First-principles data

According to r²SCAN, from the optical spectrum, lanthanum polonide [Fm-3m] has a free-carrier plasma energy of 4.64 eV. At the PBEsol, from the optical spectrum level, Ru2Ir [P63/mmc] (wavelength: 633, thickness: 10) shows a free-carrier plasma energy of 8.25 eV.